KTa2S4 (space group Pmm2) by r²SCAN+rVV10, for the best-conducting or the mean polarisation → energy of the lowest plasmon for the best-conducting or the mean polarisation 1.06 eV